DFT results

triclinic FeIn$_8$(PF$_6$)$_7$F$_6$ (No. 1)
functional: r²SCAN
remark: the magnetic order is undecided
max. atomic moment: 3.89 μB
net magnetization: 0.06 T
E(lowest non-FM order) − E(FM): 0.0 meV per magnetic atom

triclinic CuFe$_2$V$_3$O$_{12}$ (No. 2)
functional: r2SCAN+U
max. atomic moment: 3.94 μB
net magnetization: 0.00 T
E(lowest non-FM order) − E(FM): -6 meV per magnetic atom

rhombohedral Y$_3$VCo$_8$ (No. 166)
functional: r²SCAN
max. atomic moment: 1.99 μB
net magnetization: 0.00 T
Fermi-level spin polarization magnitude: 0.00 %

orthorhombic GdNiAl$_4$ (No. 63)
functional: r²SCAN
max. atomic moment: 7.13 μB
net magnetization: 0.00 T
Fermi-level spin polarization magnitude: 0.00 %
E(lowest non-FM order) − E(FM): -19 meV per magnetic atom

monoclinic GaZr$_7$Mo$_8$O$_{32}$ (No. 5)
functional: r2SCAN+U
max. atomic moment: 1.23 μB
net magnetization: 0.35 T
E(lowest non-FM order) − E(FM): 4 meV per magnetic atom

orthorhombic MgNiSiO$_4$ (No. 74)
functional: r2SCAN+U
max. atomic moment: 1.69 μB
net magnetization: 0.00 T
E(lowest non-FM order) − E(FM): -7 meV per magnetic atom

orthorhombic GdNiAl$_2$ (No. 63)
functional: r²SCAN
max. atomic moment: 7.10 μB
net magnetization: 1.19 T
Fermi-level spin polarization magnitude: 40 %
E(lowest non-FM order) − E(FM): 5 meV per magnetic atom

tapiolite-(Mn) (MnTa$_2$O$_6$)
functional: HSE06
max. atomic moment: 4.22 μB
net magnetization: 0.00 T
E(lowest non-FM order) − E(FM): -4 meV per magnetic atom